Computed values

- amorphous In-Ga oxide (In:Ga = 2:1), O atom (neighbours Ga at 1.91 Å (which has 5 O), In at 2.00 Å (5 O), In at 2.11 Å (6 O); 2.51 Å from the defect) at interstitial H (charge -1; as H on metal; nearest metals In at 1.8 Å, In at 1.9 Å, In at 2.9 Å, In at 3.0 Å and Ga at 3.7 Å): LAK ΔSCF on r²SCAN geometries (remark: not checked against measurements; a learned potential made the glass; usually not the lowest form at this charge; without the cell's charged background, about 0.2 eV higher per unit of positive charge) O 1s core-level binding energy shift relative to the O average in the defect-free film -0.79 eV
- SiO2 on the polar faces of 4H-SiC, O atom (bonded to 2 Si at 1.60 to 1.70 Å with an angle of 155°; 3.1 Å from the defect's centre; 1.0 Å into the amorphous SiO2 from the interface at the Si face (0001) of 4H-SiC) at an O vacancy with added F (charge -1; 0.8 Å into the amorphous SiO2 from the interface at the Si face (0001) of 4H-SiC) in a stack: HSE06 ΔSCF (remark: atoms' shifts narrowly missed their lab check; one small model of the interface; the passivant doesn't stay bonded at the defect) O 1s binding energy shift with respect to the same atom without the defect -1.22 eV
- SiO2 on Si(001), O atom (bonded to 1 Si at 1.59 Å and 1 Sb at 1.92 Å with an angle of 170°; bonded to the added Sb; 3.8 Å into the amorphous SiO2 from the interface) at a Si dangling bond (backed by three O) with Sb in place of the Si (charge 0; 3.0 Å into the amorphous SiO2 from the interface) in a stack: r²SCAN ΔSCF on HSE06 geometries (remark: atoms' shifts narrowly missed their lab check; one small model of the interface) ΔEB(O 1s) referenced to the average line position inside the a-SiO₂ layer without the defect -1.08 eV
- a-In-Ga-O (cation ratio In:Ga = 1:5), O atom (neighbours Ga at 1.87 Å (which has 5 O), Ga at 1.94 Å (5 O), In at 2.08 Å (5 O)), defect-free, quenched sample 6: LAK ΔSCF on r²SCAN geometries (remark: not checked against measurements; a learned potential made the glass) O 1s core-level binding energy shift relative to the O average in the defect-free film -0.54 eV